Simulation summary

1. amorphous SiO2 with 4.1 OH per nm², etch step (*O)SiF3 + PF5(g) → *OPF4 + SiF4(g) (PF5 breaking the last Si-O back bond; once the site has reacted with 2 HF), at the Si that starts bonded to F at 1.56, F at 1.57, F at 1.57 and O at 1.60 Å, whose 1.60 Å bond breaks, 1.45 nm² cell: r²SCAN+rVV10 (remark: this method missed its lab check on barriers; one patch of a glass that a learned potential made; one site of one small amorphous model; the surface is metastable, as it has a lower form) E_a (from the adsorbed state) 1.23 eV, relative TS energy (separated reactants = 0) 0.76 eV, backward activation energy E_a,b (adsorbed products as reference) 1.04 eV, ΔE_overall (maximum of later-state minus earlier-state energy, incl. desorption) 1.23 eV
2. H/Si(110) at a coverage of one H on every top-layer Si atom, etch step (*Si)(*SiH)2Si(OH) + H2O(g) → (*SiH)2Si(OH)2 + *SiH (H2O breaking the Si-Si back bond), lateral cell size: 1.25 nm²: HSE06-D3(BJ)//r²SCAN+rVV10 with a CCSD(T) cluster correction (remark: r2SCAN+rVV10 missed its lab check on barriers) E_a (from the adsorbed state) 1.59 eV, relative TS energy (separated reactants = 0) 1.26 eV, ΔE‡_rev 1.72 eV
3. Si(001)-(2×1):H, reaction SiH4(g) + H* → SiH3* + H2(g) (exchange with a surface group; the two bonds swap partners) at a surface Ge atom next to Ge, 2.36 nm² simulation cell: ωB97M-V//r²SCAN+rVV10 with a CCSD(T) cluster correction (remark: not checked against measurements) E_a from the adsorbed state 2.74 eV, saddle-point energy relative to the separated reactants 2.48 eV, energy barrier of the reverse surface reaction, from adsorbed products 2.79 eV, ΔE‡_overall, largest rise from any state to a subsequent one, desorption step included 2.74 eV
4. clean Mo(110), reaction BuNH2 → C4H10N* + H* (by N-H scission; BuNH2 = butylamine), 1.12 nm² periodic slab model: RPBE//r²SCAN+rVV10 (remark: r2SCAN+rVV10 missed its lab check on barriers) activation barrier relative to the adsorbed state 0.96 eV, E_TS − E(separated reactants) 0.59 eV